Calculated properties

r2SCAN predicts that Ag2B4O7 (P31m) (spin-unpolarized) has an E_form of -1.94 eV/atom.

r2SCAN gives PdPtAg2 (R-3m) an E_form of -0.08 eV/atom.

r2SCAN predicts that V5Mn4Fe2 (P4/mmm) has an E_form of -0.20 eV/atom.

r2SCAN predicts that Cs2Li3WAs3Se (P2_1/c) has an E_form of -0.80 eV/atom.

r²SCAN+U gives Sc9W4O26 (C2/m) an E_form of -3.16 eV/atom.

r2SCAN gives Mg8Ni15RuIn8 (F-43m) an E_form of -0.17 eV/atom.

r²SCAN+rVV10 predicts that Ca2N (Pa-3) has an E_form of -0.58 eV/atom.

r²SCAN+rVV10 gives Cs3Ba5Pt4Zn3C12P (P3m1) (spin-unpolarized) an E_form of -0.40 eV/atom.